DFT results

MACE-MPA-0 (machine-learned potential) predicts that Ga$_2$AlBP$_3$Sb in P3m1, trigonal (periodic 1/1 multilayer) has a shear modulus (Hill average) of 28.09 GPa, a Young's modulus (Hill average) of 75.03 GPa, an elastic constant C11 of 97.80 GPa, an elastic constant C12 of 48.12 GPa, an elastic constant C13 of 63.67 GPa and an elastic constant C33 of 169.9 GPa.
PET-OMat-S (machine-learned potential) predicts that Mo$_2$CoPt in I4/mmm, tetragonal has a formation energy of -0.1 eV/atom.